First-principles data

Within HSE06 (partly with r²SCAN force constants) + T-matrix and Boltzmann transport, Ta_Ga in β-Ga2O3 (octahedral Ga site, charge +2, no free-carrier scattering, 1e20 defects/cm³, averaged over directions) (remark: the same calculation in r2SCAN missed its lab check on dopants that give free carriers) is found to have a lattice thermal conductivity at 300 K (with only the defect's mass change) of 14.0 W/(m K). Within transition-state theory on r²SCAN+rVV10, the reaction O-Si(SiCl3)Cl2* + H2O + H2O → O-Si(SiCl3)Cl(OH)* + HCl + H2O (co-reactant's ligand exchange; following O-H* + Si2Cl6 → O-Si(SiCl3)Cl2* + HCl; the grafted Si is bonded to one O of the surface; SiCl3 = trichlorosilyl) on hydroxylated α-cristobalite SiO2(101) with 4.9 single silanols per nm² (1.63 nm² cell) (remark: this method missed its lab check on barriers; the products lie above the transition state) is found to have a log10 of the rate constant of crossing the barrier in s⁻¹ (from the adsorbed state, 100 °C) of 4.3, a log10 of the rate constant of crossing the barrier in s⁻¹ (from the adsorbed state, 200 °C) of 5.7, a log10 of the rate constant of crossing the barrier in s⁻¹ (from the adsorbed state, 300 °C) of 6.6 and a log10 of the rate constant of crossing the barrier in s⁻¹ (from the adsorbed state, 400 °C) of 7.2. the platinum (111) surface with adsorbed Al(CH3) (1.29 nm² cell) was studied in rev-vdW-DF2 (remark: not checked against measurements), where its mean formation energy per adsorbate (9.3 per nm², against Al(s), CH4(g) and H2(g)) equals -1.47 eV and its mean formation energy per adsorbate (10.1 per nm², against Al(s), CH4(g) and H2(g)) equals -1.31 eV. an As dangling bond (backed by two Ga and one In) with added H near the interface of Al2O3 on In0.5Ga0.5As(110) (1.0 Å into the In0.5Ga0.5As from interface 2, the lower (110) face of In0.5Ga0.5As against Al2O3) was studied in HSE06 (remark: one site in one model; a lower structure may be missing; not checked against measurements), where its passivation reaction energy (negative if exothermic) exchanging atoms with H2 molecules (Fermi level at mid-gap of In0.5Ga0.5As) equals 0.12 eV. the bond-breaking step that turns adsorbed HCHO into adsorbed HCO plus hydrogen adatom on Hf/N-terminated HfN(100) was studied in harmonic transition-state theory on rev-vdW-DF2 (remark: this method missed its lab check on barriers; the program warned about an electronic state), where its log10 of the forward rate constant in s⁻¹ (200 °C) equals 3.2, its log10 of the forward rate constant in s⁻¹ (300 °C) equals 4.9, its log10 of the forward rate constant in s⁻¹ (400 °C) equals 6.1, its log10 of the backward rate constant in s⁻¹ (300 °C, per site at unit coverages) equals 8.7 and its log10 of the reaction probability per collision from the gas (300 °C) equals 0.0. Within LDA on r²SCAN+rVV10 geometries, a vacancy of Pb paired with a vacancy of O at the head-to-tail 90° domain wall on (101) in tetragonal PbTiO3 (charge 0, defect at (0, 0, 0) and (-0.5, 0, -0.5) of the non-polar parent's cell, one defect per 89 Å² of wall) (remark: not checked against measurements) is found to have a binding energy to the wall (positive if they attract) of 0.270 eV and a size of its energy difference between the two domains of 0.011 eV. hexagonal 2H-MoS2 (P63/mmc) with Mo sites 4.17% occupied by Ta (7.7×10²⁰ dopants/cm³) (bulk layered crystal, periodic array of neutral dopants, at the undoped r2SCAN+rVV10 lattice, no spin-orbit coupling) was studied in LAK on r²SCAN+rVV10 geometries (remark: not checked against measurements), where its energy of the conduction valley at K relative to the band edge (undoped host) equals 0.039 eV and its change on doping in the energy of the conduction valley at K relative to the band edge equals 0.025 eV. Within ωB97M-V//ωB97X-D3(BJ), the gas-phase dissociation ZrCpCl3⁺ → ZrCl3⁺ + Cp (remark: not checked against measurements) is found to have a dissociation energy at 0 K of 2.80 eV. Au_6 cluster supported on a MoS2 monolayer (lowest form found, unreacted with the surface) was studied in rev-vdW-DF2 (remark: the same calculation in r2SCAN+rVV10 missed its lab check), where its binding energy per atom against isolated adatoms (positive if bound) equals 1.37 eV, its energy to detach one atom as an isolated adatom equals 2.11 eV, its energy per atom relative to the bulk metal equals 1.10 eV, its binding energy per atom against free atoms (positive if bound) equals 2.27 eV, its energy to split into adsorbed clusters of 4 and 2 atoms equals 1.49 eV and its energy to split into adsorbed clusters of 3 and 3 atoms equals 2.30 eV. Within transition-state theory on r²SCAN+rVV10, the reaction Si-CH3 + H2 → Si-H + CH4 of one molecule with one Si-CH3 bond in low-k organosilicate glass (SiCOH) with a 1:1 CH3:Si ratio (Si22C22O33H66 supercell) (at one 1.84 Å bond picked as typical, with the attacked Si bonded to 3 O and 1 C, and the leaving C to 3 H and 1 Si at angles of 111°, 111° and 111° to the bond) (remark: not checked against measurements; the glass is a bond-switching model; other bonds change too; may be several orders of magnitude too high; no tunnelling or back reaction) is found to have a log10 of the rate constant in s⁻¹ (once the molecule is beside the bond, 25 °C) of -43.0 and a log10 of the rate per bond in s⁻¹ (in equilibrium with the gas at 1 bar, 25 °C) of -44.8. a N3≡Ga• dangling bond near the SiO2/GaN polar-face interfaces (0.7 Å into the GaN from interface 1, the Ga face, (0001), of GaN against SiO2, total charge 0, reaction: Ga-H + HF → Ga-F + H2) was studied in r²SCAN+rVV10 (remark: one path at one site in one model; the H2 is bound to the site; an end point may not be fully relaxed; more than one step, with one saddle converged; not checked against measurements), where its forward barrier equals 0.29 eV. the gas-phase reaction Si(CH3)3(N(C(CH3)(NCH(CH3)2))(CH(CH3)2)) → Si(CH3)3(N(C(CH3)(N))(CH(CH3)2)) + CH3CHCH3 was studied in RPBE//PBE0-D3(BJ) (remark: not checked against measurements), where its reaction enthalpy at 298 K equals 246.5 kJ/mol.